Ca2MnTiO6 in P21/c
functional: Boltzmann equation in r2SCAN+U
remark: without scattering by spins
lattice thermal conductivity anisotropy κ_max/κ_min at room temperature (r2SCAN+U, BTE): 1.11
lattice thermal conductivity along the least conductive direction at room temperature (BTE, r2SCAN+U): 6.77 W/m·K
orientation-averaged phonon thermal conductivity at room temperature from r²SCAN+U Boltzmann transport calculations: 7.06 W/m·K
r2SCAN+U direction-averaged lattice thermal conductivity κL for 50 nm grains at room temperature: 4.5 W/m·K

Ag4TeO5 in No. 15
functional: DFT-r2SCAN
r2SCAN electronic dielectric constant: 6.94

olivine-type Ca2GeS4, (010)-oriented surface
functional: r2SCAN+rVV10
surface energy per unit area: 0.76 J/m²

MgZnPtO4 in Imma
functional: DFT-r2SCAN
calculated density: 7.53 g/cm3
ΔE vs. competing phases: -25 meV atom⁻¹
E_coh per atom: 4.54 eV/atom